Calculated properties

BaNiF6(10-10)/Bi12GeO20(100) heterointerface | r2SCAN+rVV10 with HSE06 band edges | barrier height for holes going from BaNiF6 to Bi12GeO20: -2.24 eV | barrier height for electrons going from Bi12GeO20 to BaNiF6: -1.63 eV
hexagonal Si3N4(10-10)/GaAs(110) heterointerface | r2SCAN+rVV10 with HSE06 band edges | barrier height for holes going from Si3N4 to GaAs: -1.22 eV | barrier height for electrons going from GaAs to Si3N4: 3.26 eV
K2SO4(010)/rhombohedral GeTe(11-20) heterointerface | r2SCAN+rVV10 with HSE06 band edges | barrier height for holes going from K2SO4 to GeTe: -4.07 eV | barrier height for electrons going from GeTe to K2SO4: 2.81 eV
SrTiO3(110)/GdScO3(100) heterointerface | r2SCAN+rVV10 with HSE06 band edges (remark: 4f levels left out) | barrier height for holes going from SrTiO3 to GdScO3: 0.212 eV | barrier height for electrons going from GdScO3 to SrTiO3: -2.74 eV
KDyS2(0001)/BaMg2Bi2(0001) heterointerface | r2SCAN+rVV10 with HSE06 band edges (remark: 4f levels left out) | barrier height for holes going from KDyS2 to BaMg2Bi2: -0.390 eV | barrier height for electrons going from BaMg2Bi2 to KDyS2: 2.20 eV
KMgF3(110)/trigonal Si3N4(10-10) heterointerface | r2SCAN+rVV10 with HSE06 band edges | barrier height for holes going from KMgF3 to Si3N4: -3.85 eV | barrier height for electrons going from Si3N4 to KMgF3: -0.199 eV
ZnSnAs2(110)/CsBr(110) heterointerface | r2SCAN+rVV10 with HSE06 band edges | barrier height for holes going from ZnSnAs2 to CsBr: 2.91 eV | barrier height for electrons going from CsBr to ZnSnAs2: -2.02 eV
NaCl(100)/MgAl2O4(110) heterointerface, coincidence cell 2 | r2SCAN+rVV10 with HSE06 band edges | barrier height for holes going from NaCl to MgAl2O4: -0.250 eV | barrier height for electrons going from MgAl2O4 to NaCl: -0.835 eV
K2SiF6(111)/hexagonal MoS2(0001) heterointerface | r2SCAN+rVV10 with HSE06 band edges | barrier height for holes going from K2SiF6 to MoS2: -3.97 eV | barrier height for electrons going from MoS2 to K2SiF6: 4.78 eV
Fm-3m CdF2(110) on P21/c LaTaO4(001), fit 2 | r2SCAN+rVV10 with HSE06 band edges | barrier height for holes going from CdF2 to LaTaO4: -2.06 eV | barrier height for electrons going from LaTaO4 to CdF2: -1.84 eV
BaF2(110)/AgGaS2(101) heterointerface | r2SCAN+rVV10 with HSE06 band edges | barrier height for holes going from BaF2 to AgGaS2: -3.83 eV | barrier height for electrons going from AgGaS2 to BaF2: 2.73 eV
CdSnP2(110)/UO3(110) heterointerface | r2SCAN+rVV10 with HSE06 band edges | barrier height for holes going from CdSnP2 to UO3: 1.76 eV | barrier height for electrons going from UO3 to CdSnP2: 0.624 eV
Rb2PbCl6(110)/Cs2SnCl6(110) heterointerface, coincidence cell 2 | r2SCAN+rVV10 with HSE06 band edges | barrier height for holes going from Rb2PbCl6 to Cs2SnCl6: 0.0240 eV | barrier height for electrons going from Cs2SnCl6 to Rb2PbCl6: -1.62 eV
ZnSe(111)A/La2O2S(0001) heterointerface | r2SCAN+rVV10 with HSE06 band edges | barrier height for holes going from ZnSe to La2O2S: 1.35 eV | barrier height for electrons going from La2O2S to ZnSe: -0.395 eV
ZnO(0001)A/rhombohedral MoS2(0001) heterointerface | r2SCAN+rVV10 with HSE06 band edges | barrier height for holes going from ZnO to MoS2: -0.122 eV | barrier height for electrons going from MoS2 to ZnO: 0.989 eV
Fm-3m ZrO2(110) on Ia-3 Y2O3(110) | r2SCAN+rVV10 with HSE06 band edges | barrier height for holes going from ZrO2 to Y2O3: 0.610 eV | barrier height for electrons going from Y2O3 to ZrO2: -0.0733 eV
CaCl2(010)/SrAu2O4(100) heterointerface | r2SCAN+rVV10 with HSE06 band edges | barrier height for holes going from CaCl2 to SrAu2O4: -0.763 eV | barrier height for electrons going from SrAu2O4 to CaCl2: 3.15 eV
Mg3Sb2(10-11)/PbBr2(001) heterointerface | r2SCAN+rVV10 with HSE06 band edges | barrier height for holes going from Mg3Sb2 to PbBr2: 3.13 eV | barrier height for electrons going from PbBr2 to Mg3Sb2: 0.138 eV
HgCdTe2(001) [zincblende (100)]/Mg2NF(001) heterointerface | r2SCAN+rVV10 with HSE06 band edges | barrier height for holes going from HgCdTe2 to Mg2NF: 0.710 eV | barrier height for electrons going from Mg2NF to HgCdTe2: -2.53 eV
SrSi6N8(100)/ScAlO3(110) heterointerface | r2SCAN+rVV10 with HSE06 band edges | barrier height for holes going from SrSi6N8 to ScAlO3: 1.54 eV | barrier height for electrons going from ScAlO3 to SrSi6N8: -0.550 eV
SrHfO3(001)/RuSb2(010) heterointerface | r2SCAN+rVV10 with HSE06 band edges | barrier height for holes going from SrHfO3 to RuSb2: -2.89 eV | barrier height for electrons going from RuSb2 to SrHfO3: 2.33 eV
Ca2SnO4(010)/Zn2SnO4(001) [spinel (100)] heterointerface | r2SCAN+rVV10 with HSE06 band edges | barrier height for holes going from Ca2SnO4 to Zn2SnO4: -1.26 eV | barrier height for electrons going from Zn2SnO4 to Ca2SnO4: 0.397 eV
trigonal La2O3(0001)/Zn2V2O7(110) heterointerface | r2SCAN+rVV10 with HSE06 band edges | barrier height for holes going from La2O3 to Zn2V2O7: -0.0264 eV | barrier height for electrons going from Zn2V2O7 to La2O3: 1.80 eV
c-BN(110)/PbZrO3(100) heterointerface | r2SCAN+rVV10 with HSE06 band edges | barrier height for holes going from BN to PbZrO3: -1.68 eV | barrier height for electrons going from PbZrO3 to BN: 0.580 eV